DFT results

face-centered cubic gold(111) surface, d$_{slab}$ = 7.2 Å | r²SCAN (remark: doubtful: it includes the strain energy of another functional's geometry) | surface energy σ: 0.88 J/m²; vs measured: Au (Fm-3m): mean surface energy = 1.37 J/m² (in ultra high vacuum or helium)